First-principles data

1. orthorhombic BiOF [Fddd]: DFT-LDA energy relative to the P4/nmm structure 26.78 meV/atom
2. tetragonal WO$_{3}$ [P4/ncc]: r²SCAN (remark: doubtful: it includes the strain energy of another functional's geometry) energy relative to the P4/nmm structure -2.17 meV/atom
3. hexagonal LaTe$_{2}$ [P6$_{3}$/mmc]: DFT-LDA (remark: doubtful: it includes the strain energy of another functional's geometry) energy relative to the P4/nmm structure 382.9 meV/atom
4. tetragonal WS$_{3}$ [P$\bar{4}$2$_{1}$m]: SevenNet-l3i5 (machine-learned potential) (remark: doubtful: it includes the strain energy of another functional's geometry) energy relative to the P4/nmm structure -173.9 meV/atom
5. cubic YOF [F$\bar{4}$3m]: DFT-LDA (remark: doubtful: it includes the strain energy of another functional's geometry) energy relative to the P4/nmm structure 18.00 meV/atom
6. rhombohedral LaOF [R$\bar{3}$m]: LDA (VWN) (remark: doubtful: it includes the strain energy of another functional's geometry) energy relative to the P4/nmm structure -1.19 meV/atom
7. tetrataenite (NiFe): PET-OMat-S (machine-learned potential) energy relative to the P4/nmm structure -39.42 meV/atom
8. tetragonal Pb$_{2}$SSe [P4mm]: LDA (VWN) (remark: doubtful: it includes the strain energy of another functional's geometry) energy relative to the P4/nmm structure 3.09 meV/atom